Calculated properties

Q: What does DFT-r2SCAN give for Au2CdGeS4 (Pmn21, no. 31) (-1.6% isotropic strain within the (100) plane) (remark: doubtful)?
A: The hole mass (harmonic mean over directions) is 0.763 m_e.

Q: What does r²SCAN+D3(BJ) give for ScSiTe3 (P-31m)?
A: The hole mass (harmonic mean over directions) is 0.302 m_e, the shear modulus (Hill average) is 17.20 GPa, the Young's modulus (Hill average) is 42.20 GPa, the elastic constant C11 is 80.55 GPa and the elastic constant C12 is 18.18 GPa.

Q: What does TASK give for tin disulfide (R-3m, no. 166) (remark: doubtful)?
A: The hole mass (harmonic mean over directions) is 0.733 m_e.

Task: estimate the DFT (LDA) result for C26H18N4Ni (Cmc21) (at 6 GPa).
Answer: hole mass (harmonic mean over directions) 1.430 m_e

Task: estimate the DFT-r2SCAN result for Ca2O4Ti (P4122, no. 91) (remark: doubtful).
Answer: hole mass (harmonic mean over directions) 2.174 m_e

Q: What does SCAN+rVV10 give for aluminum nitride (Fm-3m, no. 225) (-3% [110] uniaxial strain, lateral dimensions fixed)?
A: The hole mass (harmonic mean over directions) is 0.608 m_e, the energy relative to the unstrained cell is 16.95 meV/atom and the uniaxial stress, positive in tension is -22.38 GPa.

Task: estimate the DFT-PBEsol result for CaCs2S4Zn2 (C2/m, no. 12) (uniaxially strained by +1% along [010]).
Answer: hole mass (harmonic mean over directions) 0.776 m_e, energy relative to the unstrained cell 0.473 meV/atom and uniaxial stress, positive in tension 0.588 GPa

Q: What does DFT-PBEsol give for ScGaO3 (C2/c)?
A: The hole mass (harmonic mean over directions) is 2.270 m_e.